Computed values

SiF<sub>3</sub>N(CH<sub>3</sub>)<sub>2</sub>/MoSi<sub>2</sub>(110) (tetragonal phase, Mo/Si-terminated) was studied in r2SCAN+rVV10//rev-vdW-DF2 (remark: the same calculation in rev-vdW-DF2 missed its lab check on binding energies), where its harmonic free energy of adsorption at 10 Pa (200 °C) equals 0.57 eV, its harmonic free energy of adsorption at 10 Pa (300 °C) equals 0.86 eV and its harmonic free energy of adsorption at 10 Pa (400 °C) equals 1.14 eV.
one Au atom on a free-standing 1H-WSe<sub>2</sub> sheet with a WSe3 vacancy complex cut from the top side, three Se neighbours of the missing W being absent (where it lands from below) was studied in r2SCAN+rVV10, where its Bader charge of Au equals -0.25 e, its Hirshfeld moment of Au equals 0.01 μB, its net spin moment equals 1 μB and its shortest Au-W distance equals 2.68 Å.
solid-state Mo(C<sub>6</sub>H<sub>6</sub>)<sub>2</sub> (molecular crystal, space group Pa-3, 4 formula units per primitive cell, hypothetical packing copied from the Cr analogue) was studied in PBE0-D4//rev-vdW-DF2 (remark: the same calculation in rev-vdW-DF2 missed its lab check on differences between like compounds; the crystal wasn't fully relaxed), where its static sublimation energy (no vibrations) equals 85.5 kJ/mol, its sublimation enthalpy at 298 K equals 80.7 kJ/mol and its D4 dispersion part of the static sublimation energy equals 98.4 kJ/mol.
Within optB88-vdW//rev-vdW-DF2, Ti(CH3CH(CH3)O)2(NH3) adsorbed on N/Ti-terminated TiN(100) (remark: the same calculation in rev-vdW-DF2 missed its lab check) is found to have a formation energy (against Ti(s), CH4(g), H2O(g), NH3(g) and H2(g)) of -0.56 eV.
a single Cu adatom on two layers of pseudomorphic Pd on Ru(0001) was studied in r2SCAN+rVV10 (remark: the added element's arrangement is assumed), where its distance to the nearest Pd atom (at its lowest site) equals 2.46 Å, its height above the clean surface's outermost atom (at its lowest site) equals 1.87 Å, its Bader charge (at its lowest site) equals 0.27 e, its magnitude of its Hirshfeld spin moment (at its lowest site) equals 0.00 μB and its energy in the hcp hollow less that in the fcc hollow equals 0.018 eV.
Within r2SCAN+rVV10, a shorted FeCAP made of (001)-oriented Pca21 Hf<sub>0.5</sub>Zr<sub>0.5</sub>O<sub>2</sub> and W(110) electrodes (8 cation planes thick, ordered alloy, bcc W strained to fit the film, abrupt single-domain model, polarization counted from cubic fluorite, with Al in place of all the outermost cations and 1/2 O removed for each outermost cation at its top interface, polarized toward the top interface) (remark: the same calculation in HSE06 missed its lab check) is found to have an electron barrier (interface that the polarization points away from) of 1.61 eV, an electron barrier (interface that the polarization points toward) of 1.47 eV, a hole barrier (interface that the polarization points away from) of 3.01 eV and a hole barrier (interface that the polarization points toward) of 3.14 eV.
The reaction Si-O + NH3 → Si-NH2 + H-O of one molecule with one Si-O bond in porous OSG (SiCOH) with CH3/Si = 2/3 (Si<sub>27</sub>C<sub>18</sub>O<sub>45</sub>H<sub>54</sub> cell) (at one 1.64 Å bond picked for a low transition state, with the attacked Si bonded to 3 O and 1 C, and the leaving O to 2 Si at an angle of 128° to the bond, at the transition state) was studied in r2SCAN+rVV10 (remark: the glass is a bond-switching model), where its Bader charge of the attacked Si equals 3.12 e, its Bader charge of the leaving O equals -1.56 e, its Bader charge of the molecule's N equals -1.47 e and its Bader charge of the transferred H equals 0.56 e.
Within HSE06 + Boltzmann transport with a constant relaxation time, orthorhombic La<sub>3</sub>Ni<sub>4</sub>Si<sub>4</sub> [Immm] (r2SCAN structure, axes a < b < c) (remark: the same calculation in r2SCAN missed its lab check on Hall coefficients for a constant mean free path; a component's sign depends on the scattering that is assumed) is found to have an ordinary weak-field Hall coefficient at 295 K (negative if electron-like) (field along a) of 2.60 ×10⁻¹⁰ m³/C, an ordinary weak-field Hall coefficient at 295 K (negative if electron-like) (field along b) of 4.80 ×10⁻¹⁰ m³/C, an ordinary weak-field Hall coefficient at 295 K (negative if electron-like) (field along c) of -1.18 ×10⁻¹⁰ m³/C and an ordinary weak-field Hall coefficient at 295 K (negative if electron-like) (averaged over directions) of 2.08 ×10⁻¹⁰ m³/C.
Ga2O3 [C2/m] (β-gallia-type structure, axes b < c < a, β = 104°, in compression along [100], other stresses relaxed) was studied in r²SCAN, where its lowest phonon frequency (over a small supercell's wavevectors without the translations, negative if imaginary, at 8% compressive strain) equals 3.30 THz.
A metal with a share of the trapped electrons at an O vacancy (charge 0) in amorphous oxide with a metal composition of In:Ga:Zn = 10:1:1 was studied in r²SCAN (remark: such values missed their lab check, which had only other elements; a learned potential made the glass; most sites may ionize in a larger cell; some sites include a lasting rearrangement of the glass), where its size of the quadrupole coupling C_Q of ¹¹⁵In (mean over 27 sites where that is In) equals 180 MHz, its size of the quadrupole coupling C_Q of ¹¹⁵In (lowest of 27 sites where that is In) equals 64 MHz, its size of the quadrupole coupling C_Q of ¹¹⁵In (highest of 27 sites where that is In) equals 345 MHz, its scatter (1σ) of the size of the quadrupole coupling C_Q of ¹¹⁵In (over 27 sites where that is In) equals 65 MHz, its size of the quadrupole coupling C_Q of ¹¹⁵In (mean over the 3 sites where it's bonded to 3 O) equals 242 MHz and its size of the quadrupole coupling C_Q of ¹¹⁵In (mean over the 15 sites where it's bonded to 4 O) equals 180 MHz.
Si2Cl6 adsorbed on Si-terminated ZrSi2(021) (axes c < a < b) was studied in optB88-vdW//rev-vdW-DF2 (remark: the same calculation in rev-vdW-DF2 missed its lab check), where its adsorption energy (negative if bound) equals -0.70 eV and its formation energy (against HCl(g), SiH4(g) and H2(g)) equals -5.61 eV.
Within B2GP-PLYP-D3(BJ)//ωB97X-D3(BJ), the gas-phase dissociative electron attachment e⁻ + GaMe(OAc) → GaMe + OAc⁻ (remark: not checked against measurements) is found to have a thermochemical threshold energy at 0 K of -0.04 eV.
an isolated pair of neutral Mn and Ge atoms (lowest electronic state found, head-on collision, by centre-of-mass energy) was studied in scalar-relativistic MP2 (remark: not checked against measurements), where its distance of closest approach (at 1 eV) equals 1.913 Å, its distance of closest approach (at 3 eV) equals 1.773 Å, its distance of closest approach (at 10 eV) equals 1.531 Å, its distance of closest approach (at 30 eV) equals 1.259 Å, its distance of closest approach (at 100 eV) equals 0.999 Å and its distance of closest approach (at 300 eV) equals 0.769 Å.
Within HSE06 + Boltzmann transport with a constant mean free path, orthorhombic LuRuB<sub>2</sub> [Pnma] (r2SCAN structure, axes b < a < c) (remark: the same calculation in r2SCAN missed its lab check) is found to have an apparent carrier density from the size of the mean Hall coefficient at 295 K of 1.12 ×10²² cm⁻³ and a Hall mobility at 295 K per nm of mean free path of 2.19 cm²/(V s).
Within CCSD(T)//ωB97X-D3(BJ), dissociative electron capture by gaseous NbO<sub>2</sub>F to give NbO<sub>2</sub>⁻ and atomic fluorine (remark: not checked against measurements; some of this molecule's thresholds have a large triples correction) is found to have a thermochemical threshold energy at 0 K of 4.20 eV.
the reaction Al(CH3)3I* + TiI3* → Al(CH3)2I* + Ti(CH3)I3* on Al-terminated γ-TiAl(110) was studied in harmonic transition-state theory on rev-vdW-DF2 (remark: this method missed its lab check on barriers; the saddle is only one stage's, and another may be higher; a lower minimum lies just before the saddle; DFT didn't follow the whole path; a reactant or product has no intact minimum), where its log10 of the forward rate constant in s⁻¹ (200 °C, per site at unit coverages) equals 10.7, its log10 of the forward rate constant in s⁻¹ (300 °C, per site at unit coverages) equals 10.9 and its log10 of the forward rate constant in s⁻¹ (400 °C, per site at unit coverages) equals 11.0.